crystal, system, theory, remark, ¹⁴N isotropic hyperfine coupling constant [MHz], axial part b of the ¹⁴N hyperfine interaction (A∥ = a_iso + 2b) [MHz]
beta-Si3N4, "P–C complex (P_{Si}–C_{N}), charge +1, spin 1/2, on the N site with 3 Si at a mean 1.73 Å, about Cs symmetry, nucleus: N with 3 Si at 1.73 to 1.75 Å, 2.82 Å from the atom with the most spin, mean of 2 alike", r²SCAN on HSE06 geometries, in a test radical the isotropic part was over 25% off the all-electron value, 9.09, 4.32